{"compound": "V-Pd-Pt compound V2Pd3Pt", "space_group": "#25", "method": "r2SCAN meta-GGA", "mean Bader charge (V) [e]": 1.19, "mean Bader charge (Pd) [e]": -0.52, "mean Bader charge (Pt) [e]": -0.83}
{"compound": "Pu-Ga compound PuGa2", "space_group": "#191", "method": "r2SCAN meta-GGA", "mean interband ε2 from 800 to 2500 nm": 21}
{"compound": "Mg-Cu-In compound Mg2CuIn", "space_group": "#38", "method": "r2SCAN meta-GGA", "states at the Fermi level [per eV per atom]": 0.30}
{"compound": "Rb2NpO2Br4", "space_group": "C2/m", "system": "237Np Mössbauer spectrum", "method": "r2SCAN meta-GGA", "isomer shift against NpAl2 (Np) [mm/s]": -41}
{"compound": "tantalum cobalt phosphide Ta5Co4P4", "space_group": "#87", "method": "r2SCAN meta-GGA", "electrons per atom (filled shells, Ta 5d)": 4.2, "band centre from the Fermi level (filled shells, Ta 5d) [eV]": -3.39, "electrons per atom (filled shells, Co 3d)": 7.9, "band centre from the Fermi level (filled shells, Co 3d) [eV]": -2.30, "electrons per atom (filled shells, P 3p)": 3.6, "band centre from the Fermi level (filled shells, P 3p) [eV]": -5.94}
{"compound": "vanadium gallium arsenide V6GaAs", "space_group": "#200", "method": "r2SCAN meta-GGA", "states at the Fermi level per eV per atom of its element (V 3d)": 1.50, "states at the Fermi level per eV per atom of its element (Ga 4s)": 0.019, "states at the Fermi level per eV per atom of its element (Ga 4p)": 0.32, "states at the Fermi level per eV per atom of its element (As 4s)": 0.014, "states at the Fermi level per eV per atom of its element (As 4p)": 0.10}
{"compound": "Cu-Zn-Ga compound CuZnGa3", "space_group": "#12", "method": "r2SCAN meta-GGA", "wavelength (dip in reflectance) [nm]": 580, "reflectance (dip in reflectance) [%]": 77}
{"compound": "C11H7Co2N3O7", "space_group": "#2", "method": "r²SCAN+rVV10", "electron density of states mass [m_e]": 10, "effective density of conduction states at 300 K [per cm³]": 8.4e+20, "distance to the next conduction band of its spin [eV]": 0.04, "distance to the conduction bottom of the other spin [eV]": 0.05, "hole density of states mass [m_e]": 11, "effective density of valence states at 300 K [per cm³]": 8.6e+20}